DFT results

| crystal | symmetry | case | theory | share of the mode's kinetic energy (on the defect's H) |
|---|---|---|---|---|
| polar orthorhombic hafnium(IV) oxide | Pca2$_1$, orthorhombic | Sc-H pair ($\mathrm{Sc_{Hf}}$–$\mathrm{H_{i}}$), charge -2, C1 symmetry, local vibrational mode: the highest of 3 | r²SCAN | 0.98 |